DFT results

HfRhSn [P-62m] was studied in SevenNet-0 (machine-learned potential), where its cell volume per atom equals 19.2 A^3/atom. Sn₄Ge₉Si₃ [P3m1] was studied in MACE-MPA-0 (machine-learned potential), where its cell volume per atom equals 25.6 A^3/atom. Within PET-OMat-S (machine-learned potential), TaSbO5 [Pm] (at 12 GPa) is found to have a cell volume per atom of 12.6 A^3/atom. Pt₅AgCu₃Al₃ [P2/m] was studied in MACE-MPA-0 (machine-learned potential), where its cell volume per atom equals 14.3 A^3/atom.